First-principles data

1. Fm-3m HoTe(100) grown on Fm-3m CaS(100): r²SCAN+rVV10 (remark: this method failed a lab check: work of separation) work of separation 0.339 J/m²
2. Cmmm Ta5B6(010) grown on Fm-3m Cu(111), fit 4: r²SCAN+rVV10 shortest distance across 2.02 Å
3. Fm-3m RbH(100) grown on C2/m Ga2O3(100): r²SCAN+rVV10 work of separation 0.730 J/m², shortest distance across 1.71 Å, interface dipole -2.53 eV
4. Fm-3m HfN(100) on P63/mmc BN(0001): r²SCAN+rVV10 with HSE06 band edges (remark: this method failed a lab check: a barrier's change between two metals on one substrate) electron barrier 0.735 eV, hole barrier 4.78 eV
5. P4/mmm TiAlN2(001) [rock salt (100)] grown on Cmce BaSiN2(010): r²SCAN+rVV10 shortest distance across 2.33 Å, interface dipole 1.82 eV
6. 1L-WTeS/1L-WS2: r²SCAN+rVV10 with HSE06 band edges (remark: this method failed a lab check: barrier for holes) hole barrier from the lower sheet into the upper 0.174 eV
7. R-3c Al2O3(0001) grown on R-3m Sb2Te3(0001): r²SCAN+rVV10 work of separation 0.370 J/m², shortest distance across 2.95 Å, interface dipole 0.789 eV
8. Fm-3m Mg2Sn(111) on a R-3c Al2O3(0001) substrate: r²SCAN+rVV10 with HSE06 band edges valence offset (film less substrate) 5.00 eV, conduction offset (film less substrate) -3.15 eV
9. P-3m1 Ge2As2Te5(0001) grown on I-42m Zr3GeO8(001): r²SCAN+rVV10 work of separation 0.359 J/m², shortest distance across 3.13 Å, interface dipole -0.347 eV
10. AuPt on amorphous ZrO2: DFT-r2SCAN (remark: a learned potential made the glass; this method failed a lab check: effective work function on HfO₂) effective work function 4.98 eV
11. Pm-3m AuZn(110) grown on P-4m2 InGaP2(100) [zincblende (110)], fit 2: r²SCAN+rVV10 shortest distance across 2.33 Å, interface dipole 0.0963 eV
12. P63cm YInO3(10-10) on P42/ncm AuI(001): r²SCAN+rVV10 with HSE06 band edges valence offset (film less substrate) -1.36 eV, conduction offset (film less substrate) 0.111 eV
13. Cmcm BaCu4S3(010) on a Cmcm Ta3N5(001) substrate: r²SCAN+rVV10 with HSE06 band edges valence offset (film less substrate) 0.902 eV, conduction offset (film less substrate) -0.466 eV
14. F-43m BeS(110) on a P-4m2 InGaP2(100) [zincblende (110)] substrate: r²SCAN+rVV10 with HSE06 band edges valence offset (film less substrate) -1.76 eV, conduction offset (film less substrate) 0.542 eV
15. I41/amd Mg2NF(001) on F-43m InSb(100): r²SCAN+rVV10 work of separation 0.627 J/m², shortest distance across 2.29 Å, interface dipole -1.40 eV
16. Zn(0001) on CaF2(111) (fluorite structure): r²SCAN+rVV10 with HSE06 band edges electron barrier 3.56 eV
17. I4/mcm Ba3SiO5(112) on P2/c InTaO4(110): r²SCAN+rVV10 work of separation 1.10 J/m², shortest distance across 2.00 Å, interface dipole -2.08 eV
18. Fm-3m Ag(110) grown on Pnma Sr3SiO(100): r²SCAN+rVV10 shortest distance across 2.48 Å, interface dipole 2.12 eV
19. Pnna BiNbO4(010) on P2/c YTaO4(001): r²SCAN+rVV10 with HSE06 band edges valence offset (film less substrate) 2.63 eV, conduction offset (film less substrate) 1.14 eV
20. Re(0001) on TaN(10−11) (ε-TaN structure): r²SCAN+rVV10 work of separation 3.79 J/m², work of adhesion (at most twice the metal's surface energy) 3.79 J/m², contact angle 79.5 degrees, spacing 1.53 Å
21. Pn-3m Cu2O(110) on a P6_3/mmc CaIn2P2(10-12) substrate, fit 2: r²SCAN+rVV10 with HSE06 band edges valence offset (film less substrate) -1.19 eV, conduction offset (film less substrate) -0.379 eV
22. HfSiO4 (space group I41/amd): DFT-HSE06 calculated band gap 7.24 eV [expt.: HfSiO4 (amorphous): band gap = 6.0 eV]
23. 1L-MoTe2/1L-Sb2Te3: r²SCAN+rVV10 with HSE06 band edges (remark: this method failed a lab check: barrier for holes) hole barrier from the lower sheet into the upper -0.0759 eV
24. 1L-MoSSe/1L-MoxW1−xS2 (x = 0.5): r²SCAN+rVV10 with HSE06 band edges (remark: this method failed a lab check: barrier for holes) hole barrier from the lower sheet into the upper -0.451 eV